We ran DFT-r2SCAN on BaPd2Sn2 [C2/m] (+0.8% uniaxial strain along [100]) and found that its first-shell Pd bond distance (max.) is 2.996 Å and its average strain perpendicular to the loading direction is -0.231 %.
We ran DFT-r2SCAN on orthorhombic PdY [Cmcm] and found that its first-shell Pd bond distance (max.) is 2.999 Å.
We ran DFT-r2SCAN on SrPdO3 [C2/m] (+2% biaxial strain in the (010) plane) and found that its first-shell Pd bond distance (max.) is 2.038 Å and its strain component in the direction normal to (010) is -1.279 %.
We ran DFT-r2SCAN on Ti5Pd [Cmmm] and found that its first-shell Pd bond distance (max.) is 2.737 Å.
We ran DFT-r2SCAN on orthorhombic Ag5Pd [Cmmm] ((100) biaxial strain, ε = +2.4%) and found that its first-shell Pd bond distance (max.) is 2.916 Å and its strain component in the direction normal to (100) is -3.432 %.
We ran DFT-r2SCAN on monoclinic LaO10Pd4Y3 [Pm] ((001) biaxial strain, ε = -2.4%) and found that its first-shell Pd bond distance (max.) is 2.045 Å and its strain component in the direction normal to (001) is 3.003 %.